First-principles data

With N12, we obtain for the (311) surface of diamond cubic Si in Fd-3m (13.1 Å film, hydrogen-capped) a computed band gap of 1.15 eV. As measured, bulk Si (diamond structure, Fd-3m) has a band gap of 1.12 eV.